With HISS, we obtain for a H–Zn defect pair (H<sub>i</sub>–Zn<sub>Al</sub>) in alpha-Al<sub>2</sub>O<sub>3</sub> [#167] (net spin moment: 1 μB for charge -1, 0 μB for charge -2) (remark: one charge is never the lowest (negative U); the pair isn't bound at some charges) a mass-weighted structural difference ΔQ = (Σ m<sub>i</sub> ΔR_i²)^½ between charge states -1 and -2 of 2.74 amu^½ Å and a largest atomic displacement between the -1 and -2 charge states of 0.29 Å. With DD-r2SCAN, we obtain for Ti-site Au (Au<sub>Ti</sub>) in antiferrodistortive SrTiO<sub>3</sub> (net spin moment: 0 μB for charge -1, 1 μB for charge -2) (remark: one charge is never the lowest (negative U); depends on the cell's size; may include a distortion of the host itself; such values missed their lab check) a vertical excitation energy from the defect level to the CBM, initial charge state -2 of 2.34 eV and a photon energy of vertical emission on hole capture at charge -2, if radiative of 1.41 eV. Calculations on a Cl atom (bonded to B; one of 3 alike) of intact adsorbed BCl3 on F- and NH-terminated amorphous Si<sub>3</sub>N<sub>4</sub> (4.3 and 4.3 per nm², respectively) (adsorbed at an areal density of 0.86/nm²) with r2SCAN+rVV10 (remark: one small patch, and a learned potential made the glass; the surface is metastable, as it has a lower form) yield a Cl–B bond length of 1.86 Å and a vertical offset Δz from the highest non-H atom of the pre-adsorption surface of 1.0 Å. Calculations on Fe at an interstitial site (Fe<sub>i</sub>) in ZB GaAs (charge +2, spin 2, about C3v symmetry, nucleus: Ga with 4 As at 2.43 to 2.52 Å and 1 Fe at 3.00 Å, 3.0 Å from the atom with the most spin, mean of 3 alike) with PBEsol on HSE06 geometries (remark: the isotropic part lacks core polarization) yield a ⁶⁹Ga isotropic hyperfine coupling of 6.17 MHz and an axial hyperfine coupling constant b of ⁶⁹Ga (with A∥ = a + 2b) of 0.22 MHz. Calculations on the band of the scissor of CH2 bonded to C and three Ru (2 modes per cell) at the reacting site after the step ZnEt* → Zn* + Et* (earlier: ZnEt2 dissociates at its bond to Et) on uncovered (0001) face of ruthenium (in-plane cell area of 1.0 nm²) with r2SCAN+rVV10 (remark: such values missed their lab check in r2SCAN+rVV10; the product may have lower forms) yield an intensity-weighted centroid of the harmonic frequencies of 1196 cm^-1 and a harmonic frequency of the deuterated isotopologue (D replacing H) of 837 cm^-1. Calculations on one impact of a neutral 50 eV Ar atom on H-terminated Si(111) with 5.2 H per nm² replaced by Cl (normal incidence, impact parameter 1.16 Å to Cl (2.0 Å above the top) and 1.16 Å to Si (0.1 Å below the top), slab at 0 K, at the instant of peak force on the projectile) with r2SCAN molecular dynamics (remark: the slab is thin for this impact; one trajectory, not a mean) yield a projectile depth below the topmost host atom (negative if above) of -2.78 Å. Calculations on a Ga atom (bonded to 4 O; 3.65 Å from the defect) at an O vacancy (charge +2; the missing O was bonded to 2 Ga and 1 Zn; nearest metals Ga at 1.9 Å, Zn at 2.3 Å, Ga at 2.6 Å, Zn at 3.2 Å and Zn at 3.2 Å) in amorphous oxide with a metal composition of In:Ga:Zn = 1:2:1 with DFT (r2SCAN) (remark: not checked against measurements; a learned potential made the glass; without the cell's charged background, about 0.2 eV higher per unit of positive charge; with the core hole its sign may differ) yield an initial-state Ga 1s binding energy relative to the average for gallium in the defect-free film of 0.05 eV and an initial-state Ga 1s core-level shift (CLS) from the same atom's binding energy in the pristine structure of 0.28 eV. With HSE06 on r2SCAN geometries, we obtain for an O atom (bonded to 4 Zn; to 1 In and 3 Zn without the defect; 3.93 Å from the defect) at an O vacancy with one H 3.5 Å away (charge -1; as H on metal; the missing O was bonded to 1 In and 3 Zn; the metals nearest to the vacant site are In at 1.6 Å, Zn at 1.9 Å, Zn at 2.6 Å, Zn at 2.6 Å and Zn at 3.0 Å) in non-crystalline In-Zn oxide of metal composition In:Zn = 1:5 (remark: such values missed their lab check; a learned potential made the glass; metals trap two of the electrons, and in HSE06 such forms are almost never as stable as charge +1; includes a lasting rearrangement of the glass) a nuclear quadrupole coupling constant C_Q of ¹⁷O of -2.17 MHz. Calculations on the band of the antisymmetric C-H stretch of CH2 bonded to C and Mo (mixed with the antisymmetric C-H stretch of CH3 bonded to C; one mode per cell) at the reacting site after the step O-MoCl4* + AlEt3 → O-MoEtCl3* + AlEt2Cl (earlier: MoCl5 binds at O-H and loses Cl as HCl) on α-cristobalite SiO2(101) with 4.9 single silanols per nm² (1.6 nm² cell) with r2SCAN+rVV10 (remark: such values missed their lab check in r2SCAN+rVV10; the product may have lower forms) yield a ν̃_harm of 3130 cm^-1, an anharmonic frequency (Morse estimate) of 3001 cm^-1 and a harmonic frequency of the deuterated isotopologue (D replacing H) of 2321 cm^-1. Calculations on a surface P atom (bonded to In, and to F and Cl of the adsorbate; 1.8 Å above the adsorbate-free surface's top heavy atom) beside reacted ClF3 (split into Cl (on In and P), 2 × F (on In) and F (on P)) on clean InP(110) slab (adsorbed at an areal density of 0.68/nm²) with r2SCAN on r2SCAN+rVV10 geometries (remark: other products may be lower; less sure, as electrons probably drifted into a level that the hole pulls down) yield a final-state Bader charge of P, including the core-hole charge of 0.84 e. With r2SCAN+rVV10, we obtain for a C atom (bonded to 3 H and N; one of 6 alike) of intact adsorbed ZrCp(NMe2)3 on uncovered (111) face of aluminum (adsorbed at an areal density of 0.91/nm²) (remark: partly dissociated, with a bond stretched by over 18%) a d<sub>min</sub>(C–H) of 1.09 Å, a longest C–H bond length of 1.10 Å, a C–N bond length of 1.46 Å and a vertical offset Δz from the highest non-H atom of the pre-adsorption surface of 3.8 Å. Calculations on MgCp2 adsorbed on bare hexagonal La2O3(0001) (molecularly adsorbed at 0.83 per nm²) with ωB97M-V//r2SCAN+rVV10 (remark: not checked against measurements; partly dissociated, with a bond stretched by over 18%) yield an electronic adsorption energy ΔE<sub>ads</sub>, exothermic negative of -1.39 eV.